Computed values

Q: What does r²SCAN give for PdVS2 (R3m)?
A: The average interband ε₂ between 800 and 2500 nm is 13.

Task: estimate the r²SCAN result for Ag12AlSn3 (P4/mmm).
Answer: average interband ε₂ between 800 and 2500 nm 31